Simulation summary

| crystal | case | theory | remark | result |
|---|---|---|---|---|
| tellurium-doped Si₃Ge (P-4m2) containing 2.5×10²⁰ cm⁻³ of substitutional Te_Ge (2.08% of that sublattice) | ordered alloy phase, periodic dopants in the neutral charge state, undoped r2SCAN lattice vectors, spin-orbit effects omitted | DFT-r2SCAN | not checked against measurements; the mass is rough, as the band is strongly mixed | carrier group velocity at the Fermi surface divided by that of the pristine host band, corrected for the array's zone folding 0.91 |
| isolated system of one neutral carbon atom and one neutral krypton atom | state: lowest found, energy reference: free atoms | scalar-relativistic ωB97M-V | not checked against measurements | interatomic potential energy U(r) at r = 0.125 Å 10187.9 eV; interatomic potential energy U(r) at r = 0.15 Å 7342.4 eV; interatomic potential energy U(r) at r = 0.2 Å 4225.1 eV; interatomic potential energy U(r) at r = 0.25 Å 2712.5 eV; interatomic potential energy U(r) at r = 0.3 Å 1860.6 eV; interatomic potential energy U(r) at r = 0.35 Å 1289.7 eV |